## beta-Ga2O3, point defect As_O, charge 0, spin 1/2, on the O site with 3 Ga at a mean 1.91 Å, about Cs symmetry, nucleus: Ga with 5 O at 1.94 to 2.17 Å and 1 As at 2.34 Å, 2.34 Å from the atom with the most spin, mean of 2 alike
r2SCAN on HSE06 geometries results
remark: this charge is never the stable one
quadrupole coupling eQVzz/h of ⁶⁹Ga: -31.2 MHz
net spin on the atom (in its Voronoi cell): 0.024 electrons

## InGaZnO4 in P2/m, vacancy of Ga, Ga and Zn ordered in rows, charge -2, spin 1/2, about Cs symmetry, nucleus: Ga with 5 O at 1.81 to 2.15 Å, 2.15 Å from the atom with the most spin
DFT-HSE06 results
remark: this charge is never the stable one; a lower, rearranged state exists; the state is in doubt
quadrupole coupling eQVzz/h of ⁶⁹Ga: -20.8 MHz
field-gradient asymmetry η: 0.31
net spin on the atom (in its Voronoi cell): -0.005 electrons
net s spin on the atom (in its PAW sphere): -0.003 electrons
net p spin on the atom (in its PAW sphere): -0.005 electrons
net d spin on the atom (in its PAW sphere): 0.001 electrons

## GaN, point defect Sb_N, charge +1, spin 1/2, about C1 symmetry, nucleus: Ga with 3 N at 1.92 to 1.94 Å and 1 Sb at 2.41 Å, 2.41 Å from the atom with the most spin
r2SCAN on HSE06 geometries results
quadrupole coupling eQVzz/h of ⁶⁹Ga: 17.3 MHz
net spin on the atom (in its Voronoi cell): 0.016 electrons

## α-quartz SiO2 in P3221, trigonal, Ga_Si-N_O complex, charge +1, spin 1/2, about C1 symmetry, nucleus: Ga with 3 O at 1.74 to 2.06 Å and 1 N at 1.95 Å, part of the defect, 1.95 Å from the atom with the most spin
PBEsol on HSE06 geometries results
quadrupole coupling eQVzz/h of ⁶⁹Ga: -55.6 MHz
net spin on the atom (in its Voronoi cell): -0.003 electrons